Calculated properties

gaseous ZrS, name: zirconium monosulfide | r2SCAN-D4//ωB97X-D3(BJ) (remark: not checked against measurements; a ground state's spin is unsure) | IE_ad 6.91 eV | vertical electron affinity 1.20 eV | EA (adiabatic) 1.30 eV
β-Si3N4, Ti_i defect, spin-polarized, total moment 2 μB at charge state 0 and 1 μB at charge state -1, not the lowest-energy structure but a metastable one at charge state -1 | r2SCAN meta-GGA (remark: one charge is never the lowest (negative U); such values missed their lab check) | emission linewidth at 0 K for hole capture by the -1 charge state 0.51 eV
isolated neutral Y–Pd atom pair, lowest electronic state found, head-on collision, vs. center-of-mass energy | scalar-relativistic ωB97M-V (remark: not checked against measurements) | turning-point distance for a collision energy of 1 eV 1.826 Å | turning-point distance for a collision energy of 3 eV 1.740 Å | turning-point distance for a collision energy of 10 eV 1.580 Å | turning-point distance for a collision energy of 30 eV 1.381 Å | turning-point distance for a collision energy of 100 eV 1.133 Å | turning-point distance for a collision energy of 300 eV 0.911 Å
low-density a-InGaZnO4 (ρ = 5.24 g/cm³), O atom (bonded to 2 In and 1 Ga at 1.81 to 2.10 Å), pristine, quenched model 5 | HSE06 on r2SCAN geometries (remark: such values missed their lab check; a learned potential made the glass; the sign means little, as η is near 1) | ¹⁷O quadrupolar coupling constant C_Q 4.32 MHz
alpha-quartz SiO2 [P3221], B_Si–Va_O complex, spin-polarized, total moment 0 μB at charge state +1 and 1 μB at charge state 0, not the lowest-energy structure but a metastable one at charge state +1 | DD-r2SCAN (remark: such values missed their lab check) | emission linewidth at 0 K for hole capture by the 0 charge state 0.77 eV
monoclinic HfO2 [P21/c], Si_Hf–H_i complex, charge -1, C1 symmetry, local vibrational mode: the 4th highest of 6, a bend or wag of H across its bond to Si | r2SCAN meta-GGA | kinetic energy distribution (KED) fraction for the H atom in the defect 0.49 | kinetic energy distribution (KED) fraction for the Si atom in the defect 0.20 | fraction of the mode's kinetic energy on one O atom 1.63 Å from the defect Si atom 0.15 | fraction of the mode's kinetic energy on one O atom 1.64 Å from the defect Si atom 0.06 | fraction of the mode's kinetic energy on one O atom 1.66 Å from the defect Si atom 0.02
hydroxylated wurtzite ZnO(0001) with 5.6 bridging OH per nm², after replacing 1.8 OH per nm² by F, A = 1.08 nm² per surface cell | rev-vdW-DF2//r2SCAN+rVV10 (remark: the polar slab has an unscreened field) | vacuum level shift relative to the unmodified surface, referenced to the electrostatic potential deep in the slab 0.80 eV
ferroelectric LiTaO3 [R3c], interstitial Zn | r2SCAN with HSE06 band edges (remark: a lower state may be missing; a further charge may be stable) | q_min (lowest stable charge state) 0.00 e